Simulation summary

Mg<sub>2</sub>PbSr (P4/mmm, No. 123) by GGA-PBEsol -> enthalpy of formation -0.12 eV per atom
Hf4NbTa5Si6 (P3) by GGA-PBEsol -> enthalpy of formation -0.66 eV per atom
mercurous nitrate (HgNO<sub>3</sub>) (R3m, No. 160) by MACE-MPA-0 (machine-learned potential) (remark: doubtful: it relaxed to a cell whose proportions differ from the given one's by over 8%) -> enthalpy of formation -0.37 eV per atom
ordered Mo<sub>0.75</sub>W<sub>0.25</sub>Te<sub>2</sub>, 2D form by PET-OMat-S (machine-learned potential) -> enthalpy of formation -0.22 eV per atom
nickel trialuminide (NiAl<sub>3</sub>) (R-3m, No. 166) by PET-OMat-S (machine-learned potential) -> enthalpy of formation -0.24 eV per atom; vs lab value: NiAl3 (orthorhombic, Pnma): formation enthalpy -36 kcal/mol, or -0.39 eV/atom (298 K)
ordered PbSe<sub>0.5</sub>Te<sub>0.5</sub> (P2/m, No. 10), P2/m configuration by GGA-PBE -> enthalpy of formation -0.48 eV per atom
CdO<sub>2</sub>Sn (P4mm, No. 99) by GGA-PBEsol (remark: doubtful: it includes the strain energy of another functional's geometry) -> enthalpy of formation -0.98 eV per atom
ordered Ge<sub>0.7</sub>Sn<sub>0.3</sub> (Imm2, No. 44) by GGA-PBE (remark: doubtful: it includes the strain energy of another functional's geometry) -> enthalpy of formation 0.04 eV per atom
BaLu2Co2O7 (C2/m) by PBE+U -> enthalpy of formation -2.73 eV per atom
AuO2 (Fd-3m) by MACE-MPA-0 (machine-learned potential) -> enthalpy of formation 0.09 eV per atom
AgIn<sub>3</sub> (I4/mmm, No. 139) by SevenNet-l3i5 (machine-learned potential) -> enthalpy of formation 0.05 eV per atom
ZrSi7C8 (P3m1) by PET-OMat-S (machine-learned potential) -> enthalpy of formation -0.15 eV per atom